crystal; symmetry; case; theory; remark; result
Pd2Ca3As4; C2/m; -; r²SCAN; -; closest atom–atom distance 2.411 Å
Zn2Ag; P63/mmc; -; r²SCAN; -; "volumetric mass density 8.798 g/cm3; avg. NN distance r_NN 2.616 Å; average distance d_avg from Ag to the 16 nearest atoms 2.979 Å"
(11-20) ZnPdF6 surface; R-3; t_film = 5.0 Å; r²SCAN; -; electron affinity χ 7.19 eV
lithium niobite (NbLiO2); -; gold-for-niobium substitution (Au(Nb)), site fraction 1/8; PBEsol; -; energy of substitution 7.71 eV
(1 1 0) Au5Y4La surface; P4/mmm; t_film = 5.0 Å; PET-OMat-S (machine-learned potential); -; surface energy γ 0.78 J m⁻²
InBr3; C2/m; two-dimensional crystal, 2 ML; HSE06+D3; -; cleavage energy E_cl 0.13 J m⁻²
Ti2SiGe3; C222; -; LDA; -; electronic density of states near the Fermi level (within about 0.4 eV) 0.397 states/eV per atom
Ba2SrCaTe4; P2/m; Bi substituting for Te (next to 3 Ba, 2 Ca and 1 Sr), 1 in 16; vdW-DF-C09; -; "total spin magnetic moment of the cell 0.998 Bohr magnetons; highest spin magnetic moment among all atomic sites 0.584 Bohr magnetons"
(0 1 0) CuSc3 surface; Immm; t_film = 9.5 Å; LDA; -; electronic density of states near the Fermi level (within about 0.2 eV) 1.896 states/eV per atom
(10-10) Al3MnY3Si2 surface; P-62m; t_film = 11.8 Å; HSE06; not the ground state; "electronic density of states near the Fermi level (within about 0.2 eV) 0.326 states/eV per atom; spin polarization around the Fermi energy -31.68 %; highest spin magnetic moment among all atomic sites 3.653 Bohr magnetons"
MoNb2Ti; Fm-3m; -; HSE06; doubtful: it includes the strain energy of another functional's geometry; heat of formation 0.01 eV/atom
NbSe2IBr; P-1; -; r²SCAN+rVV10; -; heat of formation -0.93 eV/atom
HfZr2; P6/mmm; neutral Zr-on-Hf antisite, 36-atom cell; PBEsol; -; electronic density of states near the Fermi level (within about 0.4 eV) 0.911 states/eV per atom
(1 1 0) NbNiO4 surface; I41md; t_film = 9.3 Å; r²SCAN; -; surface energy γ 0.89 J m⁻²
(11-20) Cd5S2Se3 surface; R3m; t_film = 8.5 Å; PET-MAD-S 1.6+D3(BJ) (machine-learned potential); -; surface energy γ 0.50 J m⁻²
Ga2AsBi; I-42d; (110) surface, 19.1 Å film; LDA; doubtful: it includes the strain energy of another functional's geometry; surface energy γ 0.64 J m⁻²
SnV2ZrSe8; C2; -; LDA; -; "electronic density of states near the Fermi level (within about 0.4 eV) 0.609 states/eV per atom; spin polarization around the Fermi energy 37.47 %; highest spin magnetic moment among all atomic sites 0.936 Bohr magnetons"
Co5Ga3; Cmmm; In substituting for Ga (8-fold site), 1 in 12; PBEsol; -; "electronic density of states near the Fermi level (within about 0.4 eV) 0.992 states/eV per atom; spin polarization around the Fermi energy -40.04 %; total spin magnetic moment of the cell 17.21 Bohr magnetons; highest spin magnetic moment among all atomic sites 1.711 Bohr magnetons"
SnInAg3AuNi6; P3m1; -; r²SCAN; -; "volumetric mass density 9.639 g/cm3; avg. NN distance r_NN 2.548 Å; a-axis lattice constant 4.970 Å; lattice constant c 8.910 Å; average distance d_avg from In to the 9 nearest atoms 2.702 Å; average distance d_avg from Sn to the 9 nearest atoms 2.808 Å"
Ta3B2; P4/mbm; chlorine-for-boron substitution (Cl(B)), site fraction 1/12; r²SCAN; -; electronic density of states near the Fermi level (within about 0.4 eV) 0.241 states/eV per atom
MoScCa2O6; C2/m; tantalum-for-molybdenum substitution (Ta(Mo)), site fraction 1/4; r²SCAN; -; "a-axis lattice constant 9.553 Å; lattice constant b 5.617 Å; lattice constant c 5.576 Å; average nearest-neighbor distance at the 6-coordinate dopant site 1.984 Å; relative change in volume per atom 0.486 %"
Ge5Si5C2; P1; neutral germanium vacancy (V(Ge)) (site 4 of 5), 24-atom host supercell, chemical potentials taken from the elemental phases; MS1; doubtful: it includes the strain energy of another functional's geometry; E_f 1.69 eV
Ni3In; P63/mmc; Pt substituting for In, 1 in 6; BEEF-vdW; doubtful; total spin magnetic moment of the cell 3.237 Bohr magnetons
(11-20) Sc4C2F surface; R-3m; t_film = 8.2 Å; PBEsol; -; surface energy γ 1.81 J m⁻²
CdAl8Mn3Si; Cm; intermediate pair configuration; HSE06; doubtful: the moment doesn't fit the electron count, so bands are partly filled on this k-mesh; "computed E_LUMO − E_HOMO 0.000 eV; total spin magnetic moment of the cell 13.12 Bohr magnetons; highest spin magnetic moment among all atomic sites 3.003 Bohr magnetons"
(11-20) Al3GaN2P2 surface; P3m1; t_film = 8.7 Å; r²SCAN+rVV10; -; surface energy γ 0.61 J m⁻²
NbHf3C2Si2; P3m1; -; r²SCAN+rVV10; -; computed VBM–CBM gap 0.00 eV
Sn2GaSb; I-42d; cadmium-for-gallium substitution (Cd(Ga)), site fraction 1/8; PBEsol; -; energy of substitution 0.58 eV
AuSrAs; P63/mmc; sulfur-for-arsenic substitution (S(As)), site fraction 1/8; HSE06; doubtful: it includes the strain energy of another functional's geometry; energy of substitution 0.15 eV
CdO; -; (10-10)-cut slab, about 13 Å thick, with sulfur in place of the outermost oxygen; HSEsol; -; computed lowest direct bandgap 0.156 eV
Sn3In; I4/mmm; lead-for-indium substitution (Pb(In)), site fraction 1/8; MACE-MPA-0 (machine-learned potential); doubtful: it relaxed to a cell whose proportions differ from the given one's by over 8%; energy of substitution 0.04 eV
(1 0 0) NaBTiO4 surface; I-4; t_film = 12.3 Å; r²SCAN; -; electron affinity χ 3.90 eV